Computed values

MnFePdNi (space group P4mm, tetragonal), shear strain of +2.25% between the [100] and [001] directions / DFT-LDA / net moment 1.8 μB/atom